Within PET-MAD-S 1.6 (machine-learned potential), Co4Ru5 [I4/mmm] (+1% uniaxial strain along [110]) is found to have a volume of 12.1 Å³/atom.
Within r2SCAN meta-GGA, orthorhombic Al<sub>2</sub>Ga<sub>3</sub>Zr<sub>3</sub> [Pmmm] is found to have a longest distance from Ga to its first shell of neighbours of 3.169 Å.